We ran GGA-PBE on a nanosheet of TaSSe and found that its density of states within about 0.2 eV of the Fermi level is 0.806 states/eV per atom.